DFT results

| compound | system | functional | remark | result |
|---|---|---|---|---|
| clean Si-Co-Si trilayer-terminated CoSi2(111) | surface Co atom (bonded to 7 Si, and to Cl of the adsorbate; 0.5 Å below the adsorbate-free surface's top heavy atom; one of 2 alike) beside intact adsorbed SnCl4, coverage 0.91 per nm² | PBEsol ΔSCF on r2SCAN+rVV10 geometries | its lab check passed, but had no case like this; partly dissociated, with a bond stretched by over 18%; at best metastable, as a reacted form is lower | Co 2p3/2 BE shift from the substrate signal -0.28 eV |
| bare Mo(110) surface | Co atom (in C11H10Co2O5; bonded to 4 C and Co, and to 2 Mo of the surface) of the adsorbed product of the step CCTBA → CO* + C11H10Co2O5* (CCTBA dissociates at its Co-C bond), coverage 0.89 per nm² | PBEsol ΔSCF on r2SCAN+rVV10 geometries | not checked against measurements; the product may have lower forms; less sure for a transition metal in a compound | core-level Co 2p3/2 binding-energy shift (relative to Co bonded to 5 C and Co in gaseous CCTBA, after adding the adsorbate-free surface's work function) -3.10 eV |
| bare Co(0001) surface | surface Co atom (bonded to 9 Co, and to Ti of the adsorbate; level with the adsorbate-free surface's top heavy atom; one of 2 alike) beside the adsorbed product of the step Ti(NMe2)4 → Ti(NMe2)3* + NMe2*, coverage 1.19 per nm² | PBEsol ΔSCF on r2SCAN+rVV10 geometries | its lab check passed, but had no case like this; the product may have lower forms; about the mean of a spin-split line | Co 2p3/2 BE shift from the substrate signal -0.09 eV |
| clean (0001) face of Al2O3 in the alpha phase | Co atom (bonded to 5 C and Co, and to Al of the surface) of intact adsorbed dicobalt hexacarbonyl tert-butylacetylene, coverage 0.73 per nm² | HSE06 ΔSCF on r2SCAN+rVV10 geometries | not checked against measurements; a bond of the surface opens; less sure, as electrons probably drifted into a level that the hole pulls down; less sure for a transition metal in a compound | core-level Co 2p3/2 binding-energy shift (relative to Co bonded to 5 C and Co in gaseous CCTBA) 0.45 eV |